r²SCAN and PBEsol+U gives tetragonal YbBi2O4Br (P4/mmm, #123) a static dielectric constant ε_0 of 22.

r²SCAN and r²SCAN+rVV10 gives orthorhombic MgSnAsP (I2_12_12_1, #24) a static dielectric constant ε_0 of 11.

r²SCAN+U and HSE06 gives orthorhombic thulium iron oxide TmFeO3 (Pnma, #62) a static dielectric constant ε_0 of 24.

r²SCAN and HSE06 predicts that monoclinic Ba4La2RuSbO12 (C2/m, #12) has a static dielectric constant ε_0 of 25.

r2SCAN gives chalcopyrite Ga0.5Al0.5As (I-42d, #122) a static dielectric constant ε_0 of 12.

r²SCAN and r²SCAN+rVV10 predicts that orthorhombic BaLaAgTeS2 (Cmcm, #63) has a static dielectric constant ε_0 of 14.

r2SCAN predicts that calcite-type GaBO3 (R-3c, #167) has a static dielectric constant ε_0 of 10.

r²SCAN and r²SCAN+rVV10 gives rhombohedral SrLaAsTe (R3m, #160) a static dielectric constant ε_0 of 17.

r²SCAN+U and HSE06 predicts that triclinic barium iron tin fluoride BaFeSn2F8 (P-1, #2) has a static dielectric constant ε_0 of 14.

r²SCAN and r²SCAN+rVV10 gives monoclinic C4H8N2O6U (C2/c, #15) a static dielectric constant ε_0 of 6.

r²SCAN and r²SCAN+rVV10 predicts that NaH2AsO4·H2O (P21/m) has a static dielectric constant ε_0 of 6.

r²SCAN and r²SCAN+rVV10 gives monoclinic BeCN2 (Cm, #8) a static dielectric constant ε_0 of 6.

r2SCAN predicts that trigonal indium aluminum fluoride InAl2F9 (P321, #150) has a static dielectric constant ε_0 of 5.

r2SCAN predicts that triclinic Ag2Pd(SO4)2 (P-1, #2) has a static dielectric constant ε_0 of 7.

r²SCAN and r²SCAN+rVV10 gives K2NaInP2 (Ibam) a static dielectric constant ε_0 of 11.

r²SCAN and r²SCAN+rVV10 gives orthorhombic CsSmSiS4 (P2_12_12_1, #19) a static dielectric constant ε_0 of 9.

r²SCAN and r²SCAN+rVV10 gives tetragonal bismuth indium selenide BiIn2Se4 (P4/nnc, #126) a static dielectric constant ε_0 of 17.

r²SCAN and HSE06 gives rhombohedral thulium rhenium oxide Tm6ReO12 (R-3, #148) a static dielectric constant ε_0 of 20.

r2SCAN predicts that trigonal scandium indium oxide Sc2In4O9 (P-3c1, #165) has a static dielectric constant ε_0 of 14.

r2SCAN gives Mg2InTaO6 (R3) a static dielectric constant ε_0 of 15.

r2SCAN predicts that rhombohedral Ca3GeN3 (R-3, #148) has a static dielectric constant ε_0 of 14.

r²SCAN and HSE06 predicts that ZrCuSiAs-type LaMnAsO (P4/nmm, #129) has a static dielectric constant ε_0 of 20.

r²SCAN+U and HSE06 predicts that triclinic indium chromium fluoride In2CrF6 (P-1, #2) has a static dielectric constant ε_0 of 9.

r2SCAN predicts that NASICON-type RbZr2(PO4)3 has a static dielectric constant ε_0 of 10.